rhombohedral BaTiO3, silver-on-titanium substitution (AgTi) | DD-RSH-CAM | distance from the Ag atom to its nearest neighbour, O (charge 0) 1.98 Å | displacement of the Ag atom from the lattice site (charge 0) 0.18 Å | distance from the Ag atom to its nearest neighbour, O (charge -1) 2.11 Å | displacement of the Ag atom from the lattice site (charge -1) 0.13 Å | distance from the Ag atom to its nearest neighbour, O (charge -2) 2.15 Å | displacement of the Ag atom from the lattice site (charge -2) 0.12 Å